| compound | case | method | remark | result |
|---|---|---|---|---|
| a-InGaZnO₄ (low density, 4.75 g/cc) | Ga atom (bonded to 4 O; 3.68 Å from the defect) at an O vacancy (charge +2; the missing O was bonded to 3 In; nearest metals In at 2.2 Å, In at 2.3 Å, In at 2.6 Å, Ga at 3.3 Å and Zn at 3.7 Å) | r2SCAN | such values missed their lab check; a learned potential made the glass; includes a lasting rearrangement of the glass | NQCC C_Q for Ga-71 12.7 MHz; η (EFG) 0.55 |
| slab model of the orthorhombic Pca21 Hf₀.₅Zr₀.₅O₂ (001) surface (free-standing, 6 cation layers) | polar axis c, Hf and Zr in alternate planes, 1×2 cell, with 2 × (OH⁻ added on the positive face and H⁺ added on the negative face), doped with 2 N for O and 1 O vacancy per 53 Å² cell, dopants in the outermost cation layer at the polarization's negative face | r2SCAN+rVV10 | not checked against measurements; includes a lasting rearrangement of the host | solution energy with NH₃ consumed and H₂O released 2.036 eV per N |